{"formula": "(1 0 0) LaPdSb₂ surface", "sg": "P4/nmm", "case": "6.7 Å thick", "xc": "PET-OMAD-S (machine-learned potential)", "surface energy [J/m2]": 0.77}
{"formula": "Te", "sg": "Pm-3m", "case": "(001) surface, 9.5 Å film", "xc": "PBEsol", "remark": "doubtful: the cells may differ in a second way, such as a distortion that only some of them made, so their differences needn't come from the stated change", "surface energy [J/m2]": 0.24}
{"formula": "MgCd2STe2", "sg": "P3m1", "case": "(11-20) surface, 4.4 Å film", "xc": "LDA", "remark": "doubtful: it includes the strain energy of another functional's geometry", "surface energy [J/m2]": 0.35}
{"formula": "(0 1 0) Sc₆Au₅Ga surface", "sg": "Cmmm", "case": "7.1 Å thick", "xc": "MACE-MPA-0 (machine-learned potential)", "surface energy [J/m2]": 0.99}